Calculated properties

r²SCAN+D4 gives rhombohedral LiSr2O6I (R-3, no. 148) a frequency of the lowest Γ-point optical mode (negative values denote imaginary frequencies) of 29.90 1/cm, a mean high-frequency relative permittivity of 3.368, an isotropically averaged refractive index n(λ → ∞) of 1.835 and an optical birefringence (extraordinary minus ordinary) of -0.004.

DFT-LDA gives trigonal Ti2SSe2Te (P3m1, no. 156) a mean density of states in a window of roughly ±0.2 eV centred on EF of 0.408 states/eV per atom.